Computed values

Calculations on the polar Pca2₁ phase of HfO$_{2}$ with 6.25 cat.% La and compensating vacancies on 1.56% of O sites (stress-free, one quasi-random Hf30La2O63 cell) with r2SCAN+rVV10 yield a mean static permittivity (at fixed strain) of 22.0, a static permittivity along the long axis a (at fixed strain) of 19.7, a static permittivity along b (at fixed strain) of 23.1 and a static permittivity along the polar axis c (at fixed strain) of 23.1.

Calculations on Nb/N co-substituted polar orthorhombic HfO$_{2}$, Nb at 12.5% of the cation sublattice and N at 6.25% of the anion sublattice (stress-free, one quasi-random Hf28Nb4O60N4 cell) with HSE06 yield a mean static permittivity (at fixed strain) of 23.4, a static permittivity along the long axis a (at fixed strain) of 20.4, a static permittivity along b (at fixed strain) of 25.3 and a static permittivity along the polar axis c (at fixed strain) of 24.6.